[DD-r2SCAN] cubic yttrium(III) oxide, N_O, total magnetic moment 1 μB for q = +4 and 2 μB for q = +3, metastable configuration at q = +3 (remark: it has rearranged away from the named sites; one charge is never the lowest (negative U); from an extrapolated curve; such barriers missed their lab check, and real ones can be far lower): classical capture barrier from the configuration-coordinate curves (electron capture at charge +4) = 1.18 eV
[PBEsol on r2SCAN geometries] bare a-Al₂O₃, one impact of a neutral 50 eV Ar atom, normal incidence, impact line 0.83 Å from an O atom 1.5 Å below the top and 1.21 Å from an Al atom 1.9 Å below the top, slab at 0 K (remark: not checked against measurements; one trajectory, not a mean; a learned potential made the glass): lasting energy change (of the relaxed slab holding the Ar and whatever left it, at rest, over the untouched slab and the free projectile) = 3.59 eV
[PW6B95-D3(BJ)//ωB97X-D3(BJ)] gas-phase protolysis SiH(N(CH3)2)(NH2)2 + NH3 → Si(N(CH3)2)(NH2)3 + H2: reaction enthalpy at 298 K = -57.0 kJ/mol
[PBEsol (partly with r2SCAN force constants) + T-matrix] GaN (gallium(III) nitride), Sr_Ga, defect charge of -1 (remark: not checked against measurements; the defect's scattering is probably a little low; a charged defect's resonance can depend on the cell's size; from a small supercell, whose images affect the defect strongly): lowest resonant phonon-scattering frequency (sharp or broad, from the scattering phase shifts) = 2.7 THz
[DD-PBE0 on HSE06 geometries] hexagonal La2O3 [P-3m1], Y on La's site next to Zr on La's site, charge 0, spin 1/2, about Cs symmetry, nucleus: O with 1 Zr at 2.06 Å and 3 La at 2.45 to 2.94 Å, 2.06 Å from the atom with the most spin (remark: this charge is never the stable one): isotropic ¹⁷O hyperfine coupling a = -12.2 MHz, axial ¹⁷O hyperfine coupling b (A∥ = a + 2b) = -1.31 MHz, quadrupole coupling eQVzz/h of ¹⁷O = 0.84 MHz, net spin on the atom (in its Voronoi cell) = 0.013 electrons
[r2SCAN] TaC (tantalum monocarbide) [Fm3̄m, no. 225], Be diffusion via vacancies, at a C lattice site with a paired C vacancy, rich limits bounded by the pure elements or by spontaneously forming vacancies, no competing compounds included (remark: this method missed its lab check; diffusion in real samples may be far faster): activation energy of diffusion with equilibrium vacancies (Ta-rich) = 2.76 eV, activation energy of diffusion with equilibrium vacancies (C-rich) = 3.39 eV
[r2SCAN molecular dynamics] reconstructed bare m-HfO₂ (001), with O swapped for 2 F at 0.9 nm⁻², recoil ejection of F from the surface, T = 0 K, cell area A = 1.06 nm², outward recoil ⊥ surface, outermost F bound to 2 substrate Hf atoms (remark: not checked against measurements; the fragment may still share charge with the slab where its flight was stopped): outward kinetic energy left to the F once it has escaped (estimated after a recoil of 8.717 eV) = 0.40 eV
[ωB97M-V/SMD//B3LYP-D4] the aqueous cleavage of the Si-O bond of Si(OH)2F-OSiH3 (a cluster model of SiO2) by water, no further explicit waters, etchant at 1 mol/L, associative path (remark: this method missed its lab check; the change with temperature is unreliable): Gibbs energy barrier at 80 °C (largest rise from the reactants or any minimum reached first) = 131.9 kJ/mol, log10 of the Eyring rate per bond in s⁻¹ (80 °C, in pure water) = -6.6, Gibbs energy barrier at 160 °C (largest rise from the reactants or any minimum reached first) = 140.7 kJ/mol, log10 of the Eyring rate per bond in s⁻¹ (160 °C, in pure water) = -4.0
[r2SCAN+rVV10//rev-vdW-DF2] the reaction cyclo[C(CH2CH3)CH2CH2CH2CH2]* → cyclo[C(CH2CH3)CH2CH2CH2CH]* + H* on Ir(100) (remark: the same calculation in rev-vdW-DF2 missed its lab check): activation barrier from the adsorbed reactant = 0.17 eV
[rev-vdW-DF2] clean Al(111) surface, band of the skeletal bend at CH bonded to two C and Ru (mixed with the bend of CH bonded to two C and Ru; skeletal bend at Ru bonded to four Al and five C; the higher in wavenumber of 2 such; 2 modes per cell) at the reacting site after the step RuCp2 → Ru(C5H5)* + C5H5*, 1.1 nm² surface cell (remark: such values missed their lab check in r2SCAN+rVV10; the product may have lower forms): harmonic wavenumber (intensity-weighted mean) = 800 cm-1
[HSE06 on r2SCAN geometries] a-In-Ga-O (cation ratio In:Ga = 1:2), O atom (bonded to 2 In and 1 Ga at 1.91 to 2.16 Å), quenched sample no. 5, free of defects (remark: such values missed their lab check; a learned potential made the glass): quadrupole coupling C_Q of ¹⁷O = 6.16 MHz
[RPBE+D4] Cl diffusion along the coincidence interface of Cu(111) with two sheets of graphene, cell matching 12:13, misorientation 16.1°, strain on graphene -1.5%/-1.5% (remark: the same calculation in r2SCAN missed its lab check; an idealized interface): segregation energy from its most stable site in bulk Cu (negative if bound) = -2.35 eV
[r2SCAN+rVV10 with HSE06 band edges] rock-salt lead(II) selenide [Fm3̄m, no. 225], Oᵢ (remark: a lower state may be missing; spin-orbit coupling matters here, and is left out; this method missed its lab check): transition level above valence band (0/-2) = 0.15 eV, transition level below conduction band (0/-2) = 0.57 eV
[PBE0-D3(BJ)/SMD//B3LYP-D4] aqueous Al-N scission with OH⁻ as the etching species (AlCl₂(H₂O)-NHAl(OH)₂(H₂O) cluster for AlN), microsolvated by 3 additional H2O, c(etchant) = 1 mol/L, bond hydrolysis (remark: this method missed its lab check; the change with temperature is unreliable; the metal has fewer neighbors than in many solids, so may react far more easily than its film; the metal may hold too few waters; ωB97M-V's barriers on metals are below measured ones; forms with a further bridge, which can be much lower, were left out): log10 of the Eyring rate per bond in s⁻¹ (80 °C, 1 mol/L of etchant) = 7.4
[PBE0-D3(BJ) on r2SCAN+rVV10 geometries] vitreous InGaZnO₄, reaction In-O + NH3 → In-NH2 + H-O of one molecule with one In-O bond, one scissile bond of 2.12 Å picked for a low-energy TS, attacked In centre bearing 6 O, departing O bearing 1 Zn and 2 In at 116° and 138° to the scissile bond (remark: barely checked against measurements; a learned potential made the glass; other bonds change too; probably about 0.2 eV too low, to judge by coupled cluster on molecules; the search is unsure in glasses with a metal): transition-state energy (relative to the free gas and the empty glass) = 0.61 eV
[r2SCAN+rVV10] Ti adatom on freestanding monolayer 2H-WSe₂ under 2% biaxial tensile strain (remark: not checked against measurements): formation energy when neutral (from hcp Ti) = 2.22 eV
[r2SCAN] NaCl (table salt) [Fm3̄m, no. 225], tensile loading in the [110] direction, uniaxial stress state (remark: past the first instability in r2SCAN): volume change (at 22.5% tensile strain) = 13.0 %, volume change (at 25% tensile strain) = 14.8 %, volume change (at 25.6% tensile strain) = 15.4 %, volume change (at 26.2% tensile strain) = 15.9 %, volume change (at 27.5% tensile strain) = 16.9 %, volume change (at 28.1% tensile strain) = 17.4 %
[PBE0-D3(BJ)//ωB97X-D3(BJ)] gas-phase dissociation TiEt4 → TiEt3 + C2H5 (remark: not checked against measurements): bond dissociation energy at 0 K = 2.46 eV
[r2SCAN] amorphous Ga-Zn oxide (Ga:Zn = 1:2), Zn atom (neighbours O at 1.85, 1.85 and 1.91 Å; nearest metal Zn at 2.96 Å; 2.18 Å from the defect) at an O vacancy (charge +2; the missing O was bonded to 1 Ga and 2 Zn; nearest metals Zn at 1.8 Å, Ga at 1.9 Å, Zn at 2.2 Å, Ga at 3.1 Å and Zn at 3.4 Å) (remark: such values missed their lab check; a learned potential made the glass; includes a lasting rearrangement of the glass): quadrupole coupling C_Q of ⁶⁷Zn = 58.4 MHz, field-gradient asymmetry η = 0.30
[r2SCAN molecular dynamics] α-quartz SiO₂(0001) with a geminal silanol density of 9.7 nm⁻², one impact of a neutral 25 eV Ar atom, θ = 0°, impact parameters 1.53 Å to the topmost O and 1.77 Å to H 0.1 Å below the top, T = 0 K, depth z positive into the slab from the highest host atom, z < 0 above it (remark: the total energy wasn't well conserved; one trajectory, not a mean): kinetic energy of the slab (at 1.2 fs) = 0.00 eV, kinetic energy of the slab (at 7.1 fs) = 0.00 eV, kinetic energy of the slab (at 13 fs) = 0.03 eV, kinetic energy of the slab (at 19 fs) = 0.53 eV, kinetic energy of the slab (at 25.3 fs) = 2.52 eV, kinetic energy of the slab (at 32.4 fs) = 5.16 eV
[LAK on r2SCAN geometries] GaP (F-43m) with Ge on 6.25% of the P sites (1.5×10²¹ cm⁻³), periodic array of neutral dopants, at the undoped r2SCAN lattice, no spin-orbit coupling (remark: not checked against measurements): shift of the valence band edge on doping (aligned at the host's cores) = 0.351 eV, spectral weight kept by the valence band edge = 82 %, share of the valence band edge on Ge = 14 %, shift of the conduction band edge on doping (aligned at the host's cores) = 0.094 eV, spectral weight kept by the conduction band edge = 98 %, share of the conduction band edge on Ge = 1.4 %
[HSE06] ordered Ga₀.₅Al₀.₅Sb [P4̄m2, no. 115], Li_Al, ordered alloy, chemical potentials referenced to the elemental phases (remark: not checked against measurements): formation energy with Fermi level in mid gap = 0.74 eV, most stable charge with Fermi level in mid gap = -2 e, formation energy with Fermi level at valence band top (charge -1) = 1.41 eV, formation energy with Fermi level at valence band top (charge -2) = 1.83 eV
[r2SCAN+rVV10] short-circuited W(110)/ZrO₂(001)/W(110) capacitor with a polar Pca2_1 film, 8 cation planes thick, bcc W strained to fit the film, abrupt single-domain model, polarization counted from cubic fluorite, with 1/2 F added for each outermost cation at its top interface, polarized toward the top interface, at the interface that the polarization points toward (remark: not checked against measurements): greatest height of the film's O beyond its outermost cations = 1.33 Å
[PBEsol on rescaled r2SCAN geometries] TiC (titanium monocarbide) [Fm3̄m, no. 225], He at a vacancy trap on the Ti sublattice (remark: not checked against measurements; the lone vacancy reconstructs, with host C displaced off the lattice sites): log10 of the vacancies per host atom needed to trap half of the He (100 °C) = -39.2, log10 of the vacancies per host atom needed to trap half of the He (400 °C) = -21.6, log10 of the vacancies per host atom needed to trap half of the He (800 °C) = -13.4